compound, case, theory, remark, result
BH2N(CH3)2(a) → N(CH3)2(a) + BH2(a) on the molybdenum (321) surface, -, rev-vdW-DF2, this method missed its lab check, "activation energy (Ea) relative to the adsorbed reactant state 0.92 eV; transition-state level on the energy profile, with the gas-phase reactant as zero -1.43 eV"
Ir(c-CCH2CH2CHCHCH2CH2CH)* → Ir* + c-CCH2CH2CHCHCH2CH2CH* on Ir(111), -, rev-vdW-DF2, "this method missed its lab check; the barrier may be too low, as DFT didn't follow the whole path; a much lower path may exist; DFT didn't follow the whole path", activation energy (Ea) relative to the adsorbed reactant state 1.83 eV
the reaction SiCl2* → SiCl* + Cl* on Si-terminated NbSi2(10-12), -, RPBE//rev-vdW-DF2, -, "activation energy (Ea) relative to the adsorbed reactant state 0.27 eV; transition-state level on the energy profile, with the gas-phase reactant as zero -1.15 eV"
reaction Co(iPr-dad)2* → Co(CH3CH(CH3)NCHCNCH(CH3)CH3)(iPr-dad)* + H* on Si-terminated CoSi2(111), "iPr-dad: 1,4-diisopropyl-1,4-diazabutadiene", r2SCAN+rVV10//rev-vdW-DF2, the same calculation in rev-vdW-DF2 missed its lab check, "activation energy (Ea) relative to the adsorbed reactant state 0.85 eV; transition-state level on the energy profile, with the gas-phase reactant as zero -0.59 eV"
elementary step SiH2F2* + * → SiH2F* + F* on tetragonal WSi2(112) with Si termination, -, r2SCAN+rVV10//rev-vdW-DF2, the same calculation in rev-vdW-DF2 missed its lab check, "activation energy (Ea) relative to the adsorbed reactant state 0.57 eV; transition-state level on the energy profile, with the gas-phase reactant as zero 0.30 eV"
"H abstraction from adsorbed AlH2(N(CH3)3), giving AlH(N(CH3)3)* + H*, on Ru(0001)", -, optB88-vdW//rev-vdW-DF2, the same calculation in rev-vdW-DF2 missed its lab check, activation energy (Ea) relative to the adsorbed reactant state 0.13 eV
"O-transfer step from adsorbed PFO to the Rh(211) surface, PFO* → PF* + O*", -, rev-vdW-DF2, "this method missed its lab check; the barrier may be too low, as DFT didn't follow the whole path", activation energy (Ea) relative to the adsorbed reactant state 0.77 eV
reaction Zr(N(CH3)2)4* → Zr(CH3NCH2)(N(CH3)2)3* + H* on Si-terminated ZrSi2(021) (axes c < a < b), -, RPBE//rev-vdW-DF2, "the reactant is unbound in this method, so this means little", activation energy (Ea) relative to the adsorbed reactant state 1.39 eV
"cleavage of hydrogen from surface-bound Ti(C2H5)I3, with Ti(C2H4)I3 and H both staying adsorbed, on Al3Ti(110) terminated by aluminum", -, RPBE//rev-vdW-DF2, further bonds break past the saddle, activation energy (Ea) relative to the adsorbed reactant state 0.81 eV
"SiBr3I* → SiBr3* + I* on C49 TiSi2(021) (Si-terminated, a < c < b setting)", -, RPBE//rev-vdW-DF2, "the reactant is unbound in this method, so this means little", activation energy (Ea) relative to the adsorbed reactant state 0.07 eV
reaction Al(CH3CH(CH2)CH3)3* → Al(CH3CH(CH2)CH3)2* + CH3CH(CH2)CH3* on Al-terminated Al3Ta(110), -, rev-vdW-DF2, this method missed its lab check, "activation energy (Ea) relative to the adsorbed reactant state 0.03 eV; transition-state level on the energy profile, with the gas-phase reactant as zero -1.18 eV"
reaction Al(EtCp)Cl2* → Al(EtCp)Cl* + Cl* on Al/Ir-terminated IrAl(110), -, RPBE//rev-vdW-DF2, -, "activation energy (Ea) relative to the adsorbed reactant state 0.40 eV; transition-state level on the energy profile, with the gas-phase reactant as zero -0.72 eV"
"Si2Cl6 fragmentation from the adsorbed state to give 2 SiCl3* on Si-terminated, (210)-oriented TiSi (cell edges b < c < a)", -, RPBE//rev-vdW-DF2, "DFT didn't follow the whole path; the reactant is unbound in this method, so this means little", activation energy (Ea) relative to the adsorbed reactant state 0.71 eV
Mo(NH3)Br2* dissociation to Mo(NH2)Br2* and H* on the Mo/N termination of β-Mo2N(001), -, rev-vdW-DF2, "this method missed its lab check; the barrier may be too low, as DFT didn't follow the whole path", activation energy (Ea) relative to the adsorbed reactant state 1.09 eV
formation of Ta(NH2)(HF)F4* from Ta(NH3)F5* on the N-terminated (10-11) facet of ε-phase TaN, -, rev-vdW-DF2, "this method missed its lab check; the barrier may be far too high, as the path may not begin at the reactant's lowest pose; only an estimate, as no saddle converged", activation energy (Ea) relative to the adsorbed reactant state 2.50 eV
splitting of surface-bound AlH(N(CH3)3) into surface-bound AlH and N(CH3)3 fragments on the (111) face of copper, -, RPBE//rev-vdW-DF2, -, activation energy (Ea) relative to the adsorbed reactant state 0.58 eV
reaction Cu(dmap)2* → Cu(dmap)* + dmap* on Al-terminated θ-CuAl2(001), dmap: 1-dimethylamino-2-propoxide, rev-vdW-DF2, this method missed its lab check; the saddle has no imaginary mode on a rigid slab, "activation energy (Ea) relative to the adsorbed reactant state 0.06 eV; transition-state level on the energy profile, with the gas-phase reactant as zero -4.53 eV"
decomposition of chemisorbed or physisorbed CCHCHCHC to surface-bound CCHCHCC and H on Al/Ni-terminated NiAl(110), -, RPBE//rev-vdW-DF2, a much lower path may exist, activation energy (Ea) relative to the adsorbed reactant state 2.31 eV
the reaction SiN(C(CH3)(NCH3))(CH3)* → Me-amd* + Si* on Ru/Si-terminated CsCl-type RuSi(110), "Me-amd: N,N'-dimethylacetamidinate", r2SCAN+rVV10//rev-vdW-DF2, "the same calculation in rev-vdW-DF2 missed its lab check; the barrier may be far too high, as the path may not begin at the reactant's lowest pose", activation energy (Ea) relative to the adsorbed reactant state 0.46 eV
CH3CO(a) → CH3(a) + CO(a) on the nickel (111) surface, -, r2SCAN+rVV10//rev-vdW-DF2, the same calculation in rev-vdW-DF2 missed its lab check, activation energy (Ea) relative to the adsorbed reactant state 0.99 eV
decomposition of chemisorbed or physisorbed AlFI2 to surface-bound AlI2 and F on Al/Rh-terminated RhAl(110), -, RPBE//rev-vdW-DF2, "a bond is so stretched that an adsorbate may be little more than its pieces; only an estimate, as no saddle converged", activation energy (Ea) relative to the adsorbed reactant state 1.06 eV
reaction AlH(N(CH3)3)* → Al(N(CH3)3)* + H* on Al-terminated RuAl(100), -, RPBE//rev-vdW-DF2, -, activation energy (Ea) relative to the adsorbed reactant state 0.70 eV
the reaction CCHCHCHCCC* → CCHCHCHC* + C2* on Al/Co-terminated CoAl(110), -, RPBE//rev-vdW-DF2, -, activation energy (Ea) relative to the adsorbed reactant state 0.36 eV